Computed values

Q: What does r2SCAN give for La2Pt3ZnSi4 (P-4m2)?
A: The imaginary part of the dielectric constant due to interband transitions at 3 eV is 12 and the imaginary part of the dielectric constant due to interband transitions at 5 eV is 8.6.